Calculated properties

Task: estimate the HSE06 on r2SCAN+rVV10 geometries result for wurtzite GaN with Ca on 8.33% of the cation sites and Nb on 4.17% of the cation sites (stress-free, one quasi-random Ga42Ca4Nb2N48 cell, lowest unconstrained path found for polarization reversal in 48 formula units).
Answer: computed energy band gap (at the transition state) 2.75 eV

Q: What does DFT-HSE06 give for a pair made of a substitutional silicon impurity at the hafnium site and an oxygen vacancy in monoclinic hafnia (O sublattice position coordinated by 3 Hf atoms, mean separation 2.08 Å, total spin magnetization 1 μB (charge state -1), 0 μB (charge state -2))?
A: The double acceptor level (1−/2−) above Ev is 5.22 eV and the double acceptor level (1−/2−) below Ec is 0.50 eV.

Task: estimate the PW6B95-D3(BJ)//ωB97X-D3(BJ) result for the precursor complex for gas-phase oxidative addition, Ir(Me-amd)(CO) + SiH2Cl2 → IrH(Me-amd)(SiHCl2)(CO) (singlet; Me-amd: N,N'-dimethylacetamidinate) (remark: not checked against measurements).
Answer: enthalpy change from the free reactants at 298 K -29.4 kJ/mol

Q: What does DFT-r2SCAN give for fluorine incorporated in place of oxygen in an amorphous oxide of In, Ga and Zn in the atomic ratio 2:1:3 (O site, d(O–Zn) = 1.94, 1.97 Å and d(O–In) = 2.12, 2.27 Å in the pristine structure) (remark: a learned potential made the glass; not checked against measurements; one site in one model)?
A: The Fermi level, counted upwards from the conduction band minimum, at which the ion takes two electrons and parts into a neutral O vacancy and a distant ion (charge +1) is 0.72 eV.

Task: estimate the r2SCAN ΔSCF result for a pair made of a substitutional lanthanum impurity at the zirconium site and a substitutional strontium impurity at the hafnium site in HfZrO4 (HZO) [Pc, #7] (polar orthorhombic phase, Hf and Zr in alternate (001) planes, charge -1, atom: O with 1 O at 1.49 Å, 1 Hf at 2.10 Å, 1 Sr at 2.40 Å, 1 La at 2.53 Å and 1 Zr at 2.56 Å, 2.4 Å from the defect) (remark: such values missed their lab check).
Answer: O 1s core-level shift relative to the same site in the perfect crystal 2.58 eV, O 1s core-level binding energy shift relative to the average over O sites in the perfect crystal 2.36 eV, initial-state contribution to the O 1s core-level shift relative to the same site in the perfect crystal 2.47 eV and final-state contribution to the O 1s core-level shift relative to the same site in the perfect crystal 0.11 eV

Q: What does DFT-r2SCAN give for SiC (silicon carbide) [P6_3mc, #186] (wurtzite, (0001)[1-100] shear, all other stress components relaxed) (remark: not checked against measurements)?
A: The shear strain (engineering) at peak stress is 31.5 %.

Q: What does binary-encounter-Bethe (BEB) theory on Hartree-Fock orbitals with an ωB97M-V threshold give for gaseous TaCl4(NiPr2) (name: tetrachloro(diisopropylamido)tantalum) (remark: not checked against measurements)?
A: The total cross section for ionization by electron impact at 70 eV is 32.4 Å², the total cross section for ionization by electron impact at 100 eV is 31.6 Å², the total cross section for ionization by electron impact at 200 eV is 25.1 Å², the total cross section for ionization by electron impact at 500 eV is 14.7 Å² and the total cross section for ionization by electron impact at 1000 eV is 8.87 Å².

Q: What does r2SCAN+rVV10 give for a short-circuited stack of SrO-terminated SrRuO3(001) bottom electrode, tetragonal P4mm BaTiO3 (001) film and Au(001) top electrode (17 cation layers ending in TiO2, cubic perovskite SrRuO3 and fcc Au coherently strained to the film, ideal abrupt interfaces, single-domain, P ↓, layers numbered downward from the top) (remark: not checked against measurements)?
A: The layer-averaged cation Bader charge (cation layer 13) is 2.30 e, the layer-averaged cation Bader charge (cation layer 14) is 1.56 e, the layer-averaged cation Bader charge (cation layer 15) is 2.30 e, the layer-averaged cation Bader charge (cation layer 16) is 1.56 e and the layer-averaged cation Bader charge (cation layer 17) is 2.29 e.